Computed values

With r²SCAN, we obtain for Ir2In3 [I4/mmm] a volume of 18.5 Å³/atom.
With r2SCAN+rVV10, we obtain for the (100) surface plane of W₃O₈(SO₄) [P1] (remark: from the mean of two unlike faces; the crystal distorts in a learned potential) a semilocal electron affinity of 7.83 eV and a semilocal ionisation energy of 9.60 eV.